Computed values

Within MS0, beta-germanium nitride (shear strain of +2.4% between the [11̄00] and [112̄0] directions) is found to have an effective mass of electrons of 0.24 m₀.
Within rVV10, C₆H₆BFO₂ (P2₁/c, monoclinic) (-1% (010) biaxial strain) is found to have an effective mass of electrons of 2.69 m₀.
Experimentally, Ar (solid, Fm-3m) at ambient pressure has an electron mass of 0.45 m_e (from Wannier series of methyl iodide impurity, impurity absorption spectra). Within r²SCAN+D3(BJ), face-centered cubic argon (under 6 GPa pressure) is found to have an effective mass of electrons of 0.46 m₀.
Within LDA+U, the lithium lanthanum iron oxide LiLa₂FeO₆ (R3̄, rhombohedral) ([0001] axis strained uniaxially by +1.5%) (remark: not the ground state) is found to have an effective mass of electrons of 1.39 m₀.